Q: What does r²SCAN give for AsClF₂(0 1 0) surface (Ama2, no. 40)?
A: The ionization potential is 8.2 eV.

Q: What does r²SCAN give for Dy₃GaO₆(1 1 0) surface (Cmc2₁, no. 36) (remark: 4f levels left out)?
A: The ionization potential is 5.6 eV.

Task: estimate the r²SCAN result for CoK₆S₄(10-10) surface (P6₃mc, no. 186).
Answer: ionization potential 2.0 eV

Task: estimate the r²SCAN result for GeO₅Sn₃(1 0 1) surface (P2₁, no. 4).
Answer: ionization potential 5.2 eV

Q: What does r2SCAN+rVV10 give for In₄S₃(0 1 0) surface (Pnnm, no. 58)?
A: The ionization potential is 5.2 eV.

Task: estimate the r2SCAN+rVV10 result for CaCdSe₂(0 0 1) surface (P4/nmm, no. 129).
Answer: ionization potential 6.0 eV

Task: estimate the r2SCAN+rVV10 result for chalcopyrite GaLiTe₂(1 1 0) surface (I-42d, no. 122).
Answer: ionization potential 5.8 eV

Q: What does r2SCAN+rVV10 give for Al₂PbTe₄(1 0 0) surface (P4/nbm, no. 125)?
A: The ionization potential is 5.9 eV.

Task: estimate the r2SCAN+rVV10 result for ordered Mg₀.₅Hg₀.₅Te(11-20) surface (R3m, no. 160).
Answer: ionization potential 5.5 eV

Task: estimate the r²SCAN result for the (102) surface of Cd3BeS4 (I-42m).
Answer: ionization potential 6.4 eV

Task: estimate the r2SCAN+U result for MnO₆Si₂Zn(0 1 0) surface (C2/c, no. 15).
Answer: ionization potential 5.9 eV

Task: estimate the r2SCAN+rVV10 result for CaO₃Sn₂(0 1 0) surface (Pnma, no. 62).
Answer: ionization potential 5.1 eV